## 2H-tungsten disulphide, pair made of N substituting for S and Ta substituting for W, 2H phase, experimental lattice parameters, -1 charge state, Cs symmetry
r2SCAN meta-GGA results
average distance between the defect N atom and 2 neighboring W atoms: 2.007 angstrom
net spin magnetic moment: 1 Bohr magnetons